Computed values

According to r2SCAN+rVV10, the band of the symmetric Hf-O stretch of O bonded to C and Hf (mixed with the O-C stretch of CH3 bonded to O; one mode per cell) at the reacting site after the step O-Hf(OMe)3* + H2O → O-Hf(OH)(OMe)2* + MeOH (earlier: Hf(OMe)4 monomer binds at O-H and loses OMe as MeOH) on α-cristobalite SiO2(101) with 4.9 single silanols per nm² (1.6 nm² cell) (remark: not checked against measurements; the product may have lower forms; less sure, as it couples to atoms that were held) has an infrared intensity (per cell, field normal to the surface) of 15 km/mol.